formula, system, method, ionization energy [eV]
CaCdCl4, sheet, DFT-HSE06, 8.95
Sb2PCl2I, two-dimensional (2D) nanosheet, DFT-HSE06, 5.40